DFT results

LiCo$_6$Bi$_4$ intermetallic (space group P$\bar{6}$m2); rSCAN; D(E) averaged from about 0.4 eV below to about 0.4 eV above E$_F$: 0.717 states/eV per atom; spin polarization near the Fermi level: -43.81 %; max. atomic spin moment m$_s$: 1.726 Bohr magnetons
TaNb$_2$TiCo$_8$ intermetallic (space group P3m1); DFT-PBE; D(E) averaged from about 0.4 eV below to about 0.4 eV above E$_F$: 1.482 states/eV per atom; spin polarization near the Fermi level: -9.42 %; max. atomic spin moment m$_s$: 0.826 Bohr magnetons
vanadium niobium molybdenum oxide (VNbMo$_2$O$_{10}$) (space group P4mm); DFT-PBEsol; D(E) averaged from about 0.4 eV below to about 0.4 eV above E$_F$: 0.264 states/eV per atom; spin polarization near the Fermi level: -4.35 %; max. atomic spin moment m$_s$: 0.482 Bohr magnetons
molybdenum tantalum silicide (MoTaSi$_2$) (space group Pmm2), 2.5 GPa; DFT-PBE; D(E) averaged from about 0.4 eV below to about 0.4 eV above E$_F$: 0.568 states/eV per atom
Sr3FeWO7 (space group I4mm); TPSS (remark: doubtful); D(E) averaged from about 0.4 eV below to about 0.4 eV above E$_F$: 0.321 states/eV per atom; spin polarization near the Fermi level: -47.61 %
hafnium zirconium aluminum nitride (HfZrAlN$_3$) (space group P3m1), in the HfZrCrN$_3$ lattice; r2SCAN+rVV10; D(E) averaged from about 0.4 eV below to about 0.4 eV above E$_F$: 0.181 states/eV per atom
AlB$_6$N$_4$Sb$_3$ (space group Cm); AM05; D(E) averaged from about 0.4 eV below to about 0.4 eV above E$_F$: 0.168 states/eV per atom
AuAg$_2$Cu$_2$In$_7$ intermetallic (space group P2), 4 GPa; LAK; D(E) averaged from about 0.4 eV below to about 0.4 eV above E$_F$: 0.334 states/eV per atom
NbMoCu3Al3 (space group Pm), +3% shear strain between [100] and [010]; SCAN; D(E) averaged from about 0.4 eV below to about 0.4 eV above E$_F$: 0.512 states/eV per atom
ordered NbS$_{1.5}$Se$_{0.5}$ (space group P3m1); PBE+D3(BJ) (remark: doubtful); D(E) averaged from about 0.4 eV below to about 0.4 eV above E$_F$: 0.687 states/eV per atom
zirconium phosphide (ZrP$_2$) (space group Pnma), -1.5% [010] uniaxial strain; revPBE (remark: doubtful: the average over energy may be far from the value at the Fermi level itself, and can even change the other way); D(E) averaged from about 0.4 eV below to about 0.4 eV above E$_F$: 0.180 states/eV per atom
Zr$_5$TaC$_4$Si$_2$ (space group P$\bar{3}$m1); DFT-PBE; D(E) averaged from about 0.4 eV below to about 0.4 eV above E$_F$: 0.279 states/eV per atom
Hf$_5$Ga$_3$ intermetallic (space group P6$_3$/mcm), (0001) biaxial strain, ε$_∥$ = +2.4%, ε$_⊥$ = 0; DFT (r2SCAN); D(E) averaged from about 0.4 eV below to about 0.4 eV above E$_F$: 0.664 states/eV per atom; E(ε) − E(0): 22.36 meV atom⁻¹; mean biaxial stress (tension positive): 7.346 GPa
Zr$_8$CN$_7$ (space group C2/m); optB88-vdW; D(E) averaged from about 0.4 eV below to about 0.4 eV above E$_F$: 0.309 states/eV per atom
platinum sulfide (Pt$_5$S$_4$) (space group P2$_1$/c); TPSS; D(E) averaged from about 0.4 eV below to about 0.4 eV above E$_F$: 0.307 states/eV per atom
RhCo$_3$ intermetallic (space group P$\bar{6}$m2); r2SCAN+rVV10; D(E) averaged from about 0.4 eV below to about 0.4 eV above E$_F$: 0.911 states/eV per atom; max. atomic spin moment m$_s$: 1.892 Bohr magnetons